DFT results

formula & space group & case & method & remark & result \\
\hline
AgSn2 & I4/mmm & - & r²SCAN+SOC & - & electronic DOS in a window of about ±0.4 eV centered on the Fermi energy 0.372 states/eV per atom \\
CuSn2S4 & I41/amd & - & OFR2 & - & electronic DOS in a window of about ±0.4 eV centered on the Fermi energy 0.382 states/eV per atom \\
Sn$_{2}$ZnY & P4/nmm & - & DFT (PBEsol) & - & formation energy per atom -0.53 eV atom⁻¹ \\
Nb$_{2}$Zr$_{2}$C$_{3}$ & C2/m & (001) surface plane, 10.7 Å film & r2SCAN meta-GGA & - & work function φ 3.59 eV \\
SnNiMg$_{14}$ & P-6m2 & neutral Mg vacancy (V$_{Mg}$) (next to 10 Mg and 2 Sn), 32-atom cell & rMS-RPBEl & - & electronic DOS in a window of about ±0.4 eV centered on the Fermi energy 0.387 states/eV per atom \\
Y3PtIn5 & P-62m & (10-10) surface, 6.4 Å film & HSEsol & - & theoretical band gap 0.00 eV \\
CaSr$_{2}$P$_{4}$ & Fdd2 & - & MACE-MPA-0 (machine-learned potential) & - & incompressibility 50 GPa \\
ZnCuHf & P31m & Mg incorporated on the Zn sublattice (Mg$_{Zn}$), 1 in 9 & r2SCAN meta-GGA & - & electronic DOS in a window of about ±0.4 eV centered on the Fermi energy 0.569 states/eV per atom \\
CoAuO$_{2}$ & R-3m & (11-20) surface plane, 12.9 Å film & HISS & - & magnetic moment 0.22 μ_B/atom \\
Zr$_{4}$AsSe$_{3}$S$_{2}$ & C2/m & - & r2SCAN meta-GGA & - & crystallographic density D$_{x}$ 5.357 g/cm^3; average distance from each atom to its closest neighbor 2.624 Å; unit-cell parameter a 16.15 Å; b 3.793 Å; unit cell dimension c 7.699 Å; conventional-cell β 103.1 degrees \\
NbZrCN & P3m1 & Hf incorporated on the Zr sublattice (Hf$_{Zr}$) (site 3 of 3), 16.7% Hf & PBEsol+DMFT & - & largest long-lived d-shell local moment in the paramagnetic state 0.078 μB; max. d-shell μ$_{inst}$ 1.621 μB \\
Zr$_{3}$YC$_{2}$S$_{2}$ & P3m1 & (11-20) surface plane, 6.9 Å film & DFT (PBEsol) & - & work function φ 3.22 eV \\
cadmium silicon diarsenide (CdSiAs$_{2}$) & P-4m2 & neutral Cd on the As site (Cd$_{As}$), 32-atom cell & r²SCAN+SOC & - & electronic DOS in a window of about ±0.4 eV centered on the Fermi energy 0.202 states/eV per atom \\
MnPdCaGe$_{2}$ & I-4m2 & (100) surface plane, 4.1 Å film & DFT (PBEsol) & - & specific surface energy 1.28 J m⁻² \\
Sn$_{2}$Pb$_{3}$Se$_{4}$Te & R3m & (11-20) surface plane, 4.3 Å film & HSE06 hybrid DFT & - & theoretical E$_{g}$^dir 1.826 eV \\
Cr$_{2}$Ba$_{3}$S$_{6}$ & R-3c & Cs incorporated on the Ba sublattice (Cs$_{Ba}$), 1 in 12 & MACE-MPA-0 (machine-learned potential) & not the ground state & ΔE$_{sub}$ 2.24 eV \\
AlCu$_{4}$Zr & F-43m & Si incorporated on the Al sublattice (Si$_{Al}$), 1 in 4 & SCAN+rVV10 & - & electronic DOS in a window of about ±0.4 eV centered on the Fermi energy 0.556 states/eV per atom \\
tetragonal yttrium disilicide & - & Ti incorporated on the Y sublattice (Ti$_{Y}$), 1 in 10 & DFT (PBEsol) & - & ΔE$_{sub}$ 1.82 eV \\
Al$_{4}$AuPt & P4/mmm & neutral Al vacancy (V$_{Al}$), 24-atom cell & AM05 & - & electronic DOS in a window of about ±0.4 eV centered on the Fermi energy 0.341 states/eV per atom \\
ZrPo & P6$_{3}$/mmc & (10-10) surface plane, 9.8 Å film & DFT (PBEsol) & - & work function φ 3.63 eV \\
InNbTi$_{2}$ & P4/mmm & - & DFT (PBEsol) & - & mean atomic volume 17.7 Å^3/atom \\
Sn$_{2}$Gd & Cmcm & - & r2SCAN meta-GGA & - & theoretical band gap 0.00 eV \\
AlZn$_{2}$Cu$_{5}$ & I4/mmm & (100) surface plane, 9.3 Å film & HSE06 hybrid DFT & - & work function φ 4.42 eV \\
AlYSi & - & (110) slab, about 7 Å thick (on the ordered crystal's own axes), with Cd for the outermost Al & HSE06 hybrid DFT & - & electronic DOS in a window of about ±0.2 eV centered on the Fermi energy 0.406 states/eV per atom \\
ordered Mg$_{2}$Si$_{0.25}$Sn$_{0.75}$ & Pm-3m & (111) surface plane, 11.5 Å film & PET-OMat-S (machine-learned potential) & - & specific surface energy 0.45 J m⁻² \\
VMgO$_{3}$ & Cmcm & Bi incorporated on the vanadium sublattice (Bi$_{V}$), 1 in 8 & HSE06 hybrid DFT & doubtful & theoretical max. energy gap near E$_{F}$ 2.752 eV \\
PdPt$_{3}$CaB & P6/mmm & In incorporated on the Pd sublattice (In$_{Pd}$), 1 in 6 & HSE06 hybrid DFT & doubtful & ΔE$_{sub}$ -1.40 eV \\
W$_{2}$Nb$_{2}$S$_{3}$Se$_{5}$ & Pm & neutral Se vacancy (V$_{Se}$) (site 3 of 5), 24-atom cell, from the pure elements & MACE-MPA-0 (machine-learned potential) & doubtful: it includes the strain energy of another functional's geometry & E$_{f}$ 2.62 eV \\
Li2PdSb & F-43m & neutral Li-on-Sb antisite, 32-atom cell, from the pure elements & r2SCAN meta-GGA & - & E$_{f}$ 1.72 eV \\
BiTeO4 & C2 & Ge substituting for Bi (site 3 of 3), 1 in 4 & HSE03 & - & theoretical highest occupied to lowest unoccupied eigenvalue gap 0.985 eV; M$_{tot}$ per cell 1 μB; largest local magnetic moment (spin contribution) 0.258 μB \\
ordered GeS$_{0.25}$Se$_{0.75}$ & P2$_{1}$/m & nanosheet, 2 layers & DFT-LDA & - & electron effective mass m* 0.18 mₑ \\
Hg$_{2}$CdS$_{3}$ & I-4m2 & neutral Cd vacancy (V$_{Cd}$), 30-atom cell & r²SCAN+D4 & doubtful: the moment doesn't fit the electron count, so bands are partly filled on this k-mesh & M$_{tot}$ per cell 0.790 μB; largest local magnetic moment (spin contribution) 0.061 μB \\